{"formula": "ZrO2", "sg": "Pca21", "xc": "RPBE", "remark": "doubtful: it includes the strain energy of another functional's geometry", "energy relative to the fluorite structure [meV/atom]": -59.45}
{"formula": "t-HfO₂", "xc": "DFT (PBEsol)", "remark": "doubtful: it includes the strain energy of another functional's geometry", "energy relative to the fluorite structure [meV/atom]": -24.10}